compound & space group & case & functional & result \\
\hline
KIrSe2 & R-3m & - & PET-OMAD-S (machine-learned potential) & Voigt–Reuss–Hill shear modulus 32.46 GPa; polycrystalline Young's modulus (Hill) 82.82 GPa; elastic modulus C11 144.1 GPa; elastic modulus C12 42.42 GPa; elastic modulus C13 37.75 GPa; elastic modulus C33 68.03 GPa \\
niobium tungsten silicide NbWSi & No. 62 & - & SG4 & ΔHf -0.50 eV/atom \\
lithium calcium scandium fluoride LiCaScF6 & No. 143 & - & DFT-HSE06 & theoretical direct band gap 8.975 eV; Voigt–Reuss–Hill shear modulus 39.73 GPa; polycrystalline Young's modulus (Hill) 103.8 GPa; elastic modulus C11 135.0 GPa; elastic modulus C12 68.26 GPa; elastic modulus C13 67.65 GPa \\
Ca2NI & No. 194 & +3% biaxial strain in the (10-10) plane & mBEEF & strain energy per atom 12.70 meV per atom; average in-plane stress (tensile positive) 2.763 GPa \\
mercury gallium fluoride HgGaF4 & No. 2 & - & rVV10 & volume per atom 14.7 A^3/atom \\
scandium indium aluminum nitride Sc2In2AlN5 & No. 160 & at 8 GPa & DFT-r2SCAN & volume per atom 10.9 A^3/atom \\
Cu2Al2S3Te & No. 5 & +0.75% biaxial strain in the (100) plane & DSH & theoretical band-gap energy 2.91 eV \\
Cd3Hg3S2Se4 & P-3m1 & - & DFT-HSE06 & theoretical band-gap energy 0.00 eV \\